We ran PBEsol + Boltzmann transport on L12 Al3Li(111) with a flat, clean surface (periodic surface cell of 111 Å²) (remark: the same calculation in r2SCAN missed its lab check on pure metals) and found that its diffuse scattering fraction 1 - p (0 for specular scattering) is 0.685, its slope of film resistivity versus inverse thickness per surface, thick-film limit is 9.69 μΩ cm nm, its surface diffuseness 1 − p of the unrelaxed structure (0 = fully specular) is 0.682 and its thickness-normalized surface resistivity contribution, Δρ·t per surface, thick film, hypothetical perfectly diffuse surface is 14.14 μΩ cm nm.

We ran rev-vdW-DF2 on the reaction BHN(CH3)2* → N(CH3)2* + BH* on Mo(321) (remark: this method missed its lab check) and found that its Ea from the adsorbed reactant is 0.88 eV.

When thermal ALD of Ni2Si on Ni-terminated δ-Ni2Si(100) (axes b < a < c) from NiCp(NO), then SiH3CH3 (doses: 10 Pa for 2 s then 100 Pa for 10 s, with 5 s purges) is calculated with a mean-field microkinetic model on rev-vdW-DF2 (worse than guessing on published processes) (remark: this model missed its lab check; the precursor already loosens a ligand as it lands; the model has no sink for the precursor's carbon, so any that stays limits growth; saturation is unsure, as dense layers rebuild the surface; self-limited growth, off the film's composition, with solid Si3N4 favoured), the net growth per cycle (GPC) of Ni at 100 °C is 1.9 atoms/nm² and the net growth per cycle (GPC) of Si at 100 °C is 3.9 atoms/nm².

When the conversion of Co(CH3CH(CH3)NC(CH2)NCH(CH3)CH3) to Co plus CH3CH(CH3)NC(CH2)NCH(CH3)CH3 (all adsorbed) on a CoSi2(111) slab terminated by Si atoms is calculated with r2SCAN+rVV10//rev-vdW-DF2 (remark: this method puts whole depositions too far uphill), the reaction energy for separately adsorbed reactants and products is -0.30 eV.

We ran PBEsol on tetragonal (P42/nmc) HfO2 with Ce on 37.5% of the cation sites (stress-free, one quasi-random Hf20Ce12O64 cell) (remark: not checked against measurements; the tetragonal cell is distorted, and is tetragonal only on average) and found that its direction-averaged optical permittivity is 6.21.

When half-Heusler SnCuMg (crystal structure from r2SCAN) is calculated with r2SCAN + spin-orbit coupling, the average carrier speed at the Fermi level is 10.8 ×10⁵ m/s.

We ran rev-vdW-DF2 on CHCHCHC adspecies on the Si termination of tetragonal MoSi2(112) (remark: this method missed its lab check) and found that its E_f (vs. CH4(g), H2(g)) is 4.34 eV.

When HfO2 with the monoclinic P21/c structure, Sr acceptors on 3.12% of the cation sublattice, O-site vacancies (1.56%) providing charge compensation (polar-phase (111) in-plane lattice, ε∥ = 0%, this phase in its lowest-energy epitaxial orientation, single quasirandom Hf31SrO63 supercell) is calculated with r2SCAN+rVV10 (remark: not checked against measurements; the monoclinic phase is strongly distorted), the average clamped static dielectric constant is 25.9, the strain-clamped static permittivity along the film normal, long axis at ~55° and twofold axis at ~55° to the normal, normal within its acute angle is 20.5, the direction-averaged optical permittivity is 4.50, the minimum principal value of the static relative permittivity tensor at fixed strain is 15.5, the intermediate principal clamped static permittivity ε^S is 22.2 and the highest principal static relative permittivity at constant strain is 39.9.

We ran RPBE on Ag migration by the vacancy mechanism in W (Im-3m) (path: the lowest for long-range travel, on W's site, paired with a vacancy of W) and found that its migration energy ΔEm is 1.71 eV.

We ran PBEsol on oxygen-deficient Sc-doped rutile TiO2 (2 Ti-site Sc and 1 O vacancy in 8 f.u.) (most stable configuration found, (110)-oriented film, -2% in-plane biaxial strain, Imm2 symmetry, axes of the ideal rutile cell (a ≤ b)) (remark: the same calculation in PBEsol on the r2SCAN+rVV10 structure missed its lab check; for one orientation of the dopants) and found that its high-frequency dielectric constant along a is 5.52, its high-frequency dielectric constant along b is 5.52 and its high-frequency dielectric constant along c is 6.22.

We ran PBE0-D3(BJ) on the gas-phase reaction Hf(CH3O)(MeCp)2(CH3) → Hf(cyclo[C(CH2)CHCHCHCH])(MeCp)(CH3) + CH3OH (remark: the same calculation in ωB97M-V missed its lab check on main-group barriers; the saddle lies below the separated products) and found that its Eyring activation enthalpy at 298 K (single step) is 188.2 kJ/mol and its one-step entropy of activation (298 K, 1 bar) is -26 J/(mol K).

We ran RPBE//rev-vdW-DF2 on the reaction Ni(CO)* → Ni* + CO* on Ni/Si-terminated NiSi(111) precovered with 13.0 Si per nm² (supercell area of 1.16 nm²) (remark: this method puts whole depositions too far uphill) and found that its reaction energy for separately adsorbed reactants and products is 1.14 eV.

When an adlayer of CH on Si-terminated IrSi(011) (axes b < a < c) (1.57 nm² cell) is calculated with optB88-vdW//rev-vdW-DF2 (remark: not checked against measurements), the adsorbate formation energy averaged over the layer, 0.6 nm⁻², with chemical potentials set by CH4(g) and H2(g) is 1.89 eV.

When N on O's site in cubic Y2O3 (Ia-3) (charge +2, spin 1/2, about C1 symmetry, nucleus: O with 1 N at 1.38 Å and 3 Y at 2.27 to 2.57 Å, 1.38 Å from the atom with the most spin) is calculated with HSE06, the p-projected spin magnetization within the atom's PAW sphere is 0.190 electrons.

We ran HSE06 on H on S's site in free-standing monolayer 1T-HfS2 (remark: a carrier spreads over the cell; such sites, shapes and spins missed their lab check) and found that its net spin polarization N_↑ − N_↓ in the 0 charge state is 1 μB, its d_min(H–Hf) in charge state 0 is 2.27 angstrom and its QB(H) at q = 0 is -0.66 e.

When gaseous InF(NMe2)2 is calculated with RPBE//r2SCAN+rVV10 (remark: only r2SCAN+rVV10 has a lab check's verdict), the E(dimer) − 2E(monomer), per dimer is -1.33 eV.

We ran PBE0-D3(BJ)//ωB97X-D3(BJ) on gaseous Mo(NH3)⁻ (sextet, anion of: amminemolybdenum) (remark: the ion is at best metastable) and found that its electronic energy of the octet relative to the sextet is 0.21 eV.

When a perovskite cell of 4 SrTiO3 units with 1 of its strontium atoms replaced by barium ((110) film clamped to the lattice of SrRuO3, space group Pm) is calculated with PBEsol (remark: not checked against measurements; functionals give different space groups; for one orientation of the dopants), the softest optical mode frequency at Γ (20 atoms per cell, LO-TO splitting not included) is 40 1/cm and the highest zone-centre optical phonon frequency in the 20-atom cell without LO-TO splitting is 819 1/cm.

When tricarbonyl(trimethylenemethane)ruthenium adsorbed on a full inhibitor layer of aniline (bound by aniline + OH* → C6H6N* + H2O; 3.8 per nm²) on native-oxide model for ruthenium consisting of a disordered RuO2 layer on Ru(0001) with 3.8 OH per square nanometre (lateral cell area 1.57 nm², under 10 Pa of gas) is calculated with transition-state theory on r2SCAN+rVV10 (remark: not checked against measurements; one patch of a glass that a learned potential made; with estimated vibrations), the log10 of the equilibrium fractional coverage of the molecular (non-dissociated) precursor state at 250 °C, ignoring its reactions is -9.3.

We ran harmonic transition-state theory on RPBE//rev-vdW-DF2 on the reaction Al(C2H5)3* → Al(C2H5)2* + C2H5* on Al/Ni-terminated NiAl(110) precovered with 6.4 CO per nm² (supercell area of 0.94 nm²) (remark: the saddle has no imaginary mode on a rigid slab; may be too fast, as any rise to the separated fragments isn't counted; the reactant is unbound in this method, so this means little) and found that its lg(k_fwd/s⁻¹) at 200 °C is -2.9, its lg(k_fwd/s⁻¹) at 300 °C is -0.5 and its lg(k_fwd/s⁻¹) at 400 °C is 1.1.

We ran DD-PBE0 on HSE06 geometries on a nitrogen–gallium divacancy (V_N–V_Ga) in hexagonal gallium nitride (charge +3, spin 3/2, about Cs symmetry, nucleus: Ga with 4 N at 1.93 to 1.94 Å, 1.93 Å from the atom with the most spin) (remark: a state with opposed spins is lower; the ground state is unsure; the isotropic part lacks core polarization) and found that its ⁶⁹Ga isotropic hyperfine coupling is -37.1 MHz and its anisotropic part (A∥ − a_iso)/2 of the ⁶⁹Ga hyperfine interaction is -0.46 MHz.

When an O atom (bonded to 2 In and 1 Ga; 3.96 Å from the defect) at interstitial H (charge -1; as H on metal; nearest metals Ga at 1.6 Å, Ga at 2.2 Å, In at 2.2 Å, Ga at 2.8 Å and Zn at 3.0 Å) in amorphous InGaZnO4 (cooled at 270 K/ps) is calculated with r2SCAN (remark: such values missed their lab check; a learned potential made the glass; usually not the lowest form at this charge), the C_Q(¹⁷O) is 4.82 MHz and the quadrupole asymmetry parameter η is 0.10.

When an O atom (in a molecule with no bond to the surface; bonded to C; accepting an H bond from N) of intact adsorbed HCOOH on β-Si3N4(0001) with 6.0 NH2 and 6.0 NH per nm² (coverage 0.67 per nm²) is calculated with PBEsol ΔSCF on r2SCAN+rVV10 geometries (remark: not checked against measurements), the O 1s binding energy shift relative to O bonded to C in gas-phase HCOOH is -2.63 eV.

We ran r2SCAN on a hole-induced peroxide defect in amorphous In2O3 (self-trapped holes, net charge +2) (charge +2, as a peroxide ion, with O bonded to In at 2.16 Å, In at 2.22 Å, and O bonded to In at 2.16 Å, In at 2.45 Å, In at 2.52 Å) (remark: a learned potential made the glass; the holes would rather be in the valence band) and found that its O–O bond length is 1.514 angstrom, its highest local vibrational mode frequency of the defect (harmonic, frozen host) is 816 1/cm and its Bader charge averaged over those O atoms is -0.71 e.

When an O atom (bonded to 1 In, 1 Ga and 2 Zn; 3.26 Å from the defect) at an O vacancy (charge 0; the missing O was bonded to 1 In, 1 Ga and 2 Zn; nearest metals Ga at 1.7 Å, Zn at 1.7 Å, Zn at 1.9 Å, In at 2.8 Å and Ga at 3.5 Å) in amorphous oxide with a metal composition of In:Ga:Zn = 1:3:6 is calculated with r2SCAN (remark: such values missed their lab check; a learned potential made the glass), the C_Q(¹⁷O) is -2.29 MHz and the quadrupole asymmetry parameter η is 0.40.

We ran r2SCAN+rVV10 on the reaction Hf-O + H2 → Hf-H + H-O of one molecule with one Hf-O bond in HfSiO4 in the amorphous state (at one 2.07 Å bond picked as typical, with the attacked Hf bonded to 6 O, and the leaving O to 1 Si and 2 Hf at angles of 100° and 141° to the bond, before the molecule comes) (remark: a learned potential made the glass) and found that its Bader charge on the attacked Hf atom is 2.69 e and its QTAIM charge of the leaving O atom is -1.43 e.

We ran TASK on oxygen vacancy near the Al2O3/Al0.25Ga0.75N(0001) interface (2.9 Å deep in a-Al2O3 on N-face Al0.25Ga0.75N (000-1), interface 2, 3 Al neighbours) (remark: one site in one model; a metastable level in HSE06; includes a wider rearrangement of the stack; a lower structure may be missing; the same calculation in HSE06 missed its lab check) and found that its thermodynamic charge transition level ε(+2/+1) referenced to the Al0.25Ga0.75N valence band maximum is 1.89 eV.

When one CO molecule on free-standing graphene with a six-atom hole (one ring) whose 6 rim atoms are replaced by N (at the transition state for passing through) is calculated with r2SCAN+rVV10, the pore expansion (mean in-plane displacement of the nearest atoms away from the guest) is 0.01 angstrom, the maximum displacement d_max of any atom in the sheet is 0.01 angstrom, the sheet distortion energy ΔE_dist is 0.01 eV and the total spin magnetic moment is 0.00 μB.

When Ru lattice sites left vacant at random in ruthenium monosilicide (RuSi) (Pm-3m, cubic) (24% of Ru sites, equivalent to 11.8 per 100 total lattice sites) is calculated with PBEsol, the atomic RMSD from ideal lattice sites is 0.12 angstrom and the largest principal strain against the perfect crystal at equal volume (in any cell, uncertain by up to 2 points) is 0.4 %.

We ran HSE06 on an As atom (bonded to 3 Ga at 2.45 to 2.51 Å; 0.6 Å into the GaAs from the interface) in a stack of (110) GaAs capped with HfO2 (remark: one small model of the interface) and found that its IAO partial charge on As in the ground state is -0.23 e.

When the reaction CH3OH* → CH3O* + H* on Rh(211) is calculated with optB88-vdW//rev-vdW-DF2 (remark: the same calculation in rev-vdW-DF2 missed its lab check), the Ea from the adsorbed reactant is 0.58 eV and the Ea,app (from the gas-phase reactant) is -0.28 eV.

We ran r2SCAN on interstitial C next to interstitial F in diamond cubic Si (Fd-3m) (charge -1, Cs symmetry, local vibrational mode: the 3rd highest of 3 found about its light atoms, mainly a stretch of Si-F) (remark: further local modes may be missing) and found that its ²⁸Si→³⁰Si isotope shift of the harmonic frequency for one Si atom 1.66 Å from the defect's F is -8.4 1/cm.